DFT results

a-SiO2 surface, OH coverage 4.1 nm⁻², reaction O-H* + (O)2AlMe* → (O)3Al* + CH4 (later ligand exchange; following O-H* + AlMe3 → O-AlMe2* + CH4 and then O-H* + O-AlMe2* → (O)2AlMe* + CH4; the grafted Al is bonded to two O and one OH of the surface), 1.45 nm² surface cell / r2SCAN+rVV10 (remark: one patch of a glass that a learned potential made) / Bader charge on the reacting O atom in the transition state -1.56 e / Bader charge on the reacting H atom in the transition state 0.49 e / Bader charge on the reacting Al atom in the transition state 2.57 e / Bader charge on the reacting C atom in the transition state -0.67 e
amorphous HfO2 with 6.7×10¹⁴ OH/cm², reaction O-H* + Ru(tmm)(CO)3 → O-Ru(CO)3(tmm·H)* (Ru(tmm)(CO)3 = tricarbonyl(trimethylenemethane)ruthenium) at a full inhibitor layer of bis(dimethylamino)dimethylsilane (bound by SiMe2(NMe2)2 + H* → SiC4H12N* + C2H7N; 1.7 per nm²), 1.19 nm² supercell / r2SCAN+rVV10 (remark: one patch of a glass that a learned potential made) / Bader charge on the reacting O atom in the transition state -1.18 e / Bader charge on the reacting H atom in the transition state 0.38 e / Bader charge on the reacting Ru atom in the transition state 1.08 e / Bader charge on the reacting C atom in the transition state -0.21 e
amorphous Al2O3 with 7.2×10¹⁴ OH/cm², reaction Hf(NEtMe)4 → Hf(NEtMe)3* + NEtMe* (Hf(NEtMe)4 = tetrakis(ethylmethylamido)hafnium), 2.22 nm² supercell / r2SCAN+rVV10 (remark: one patch of a glass that a learned potential made; the slab has a lower form) / Bader charge on the reacting O atom in the transition state -1.50 e / Bader charge on the reacting Al atom in the transition state 2.56 e / Bader charge on the reacting Hf atom in the transition state 2.50 e / Bader charge on the reacting N atom in the transition state -1.46 e